DFT results

According to PBEsol, an ultrathin sheet of germanium monosulfide (constrained to the GeSe lattice) has an electron affinity of 3.6 eV.

At the PBE level, an ultrathin sheet of tungsten ditelluride shows an electron affinity of 3.5 eV.

According to optB88-vdW, an ultrathin sheet of Pb3Ge5S3Se5 (remark: doubtful) has an electron affinity of 4.4 eV.

According to HSE06@PBE, a sheet of HfSe2 (+0.8% uniaxial strain in its plane, at right angles to a shortest lattice vector) has an electron affinity of 4.6 eV.

According to PBE, an ultrathin sheet of lead chloride has an electron affinity of 4.3 eV.

According to PBE, an ultrathin sheet of molybdenum trioxide has an electron affinity of 6.5 eV.

At the PBE level, an ultrathin sheet of InSbTe2Se (remark: doubtful) shows an electron affinity of 5.1 eV.

According to LAK, an ultrathin sheet of magnesium alanate has an electron affinity of 2.8 eV.

At the HSE06@PBE level, a sheet of Sb2STe2 (+1.5% biaxial strain in its plane) (remark: doubtful: the k-points may have missed a band edge, or a crossing of bands) shows an electron affinity of 4.7 eV.

At the PBE0@PBE level, an ultrathin sheet of ordered ZrSe1.5S0.5 (ε_biax = +3% in plane) (remark: doubtful) shows an electron affinity of 4.4 eV.

At the PBE+D3 level, an ultrathin sheet of BiSb3Te6 shows an electron affinity of 3.9 eV.

At the PBE level, an ultrathin sheet of SnSSe (+1.5% in-plane uniaxial strain perpendicular to the shortest lattice vector) (remark: doubtful) shows an electron affinity of 5.5 eV.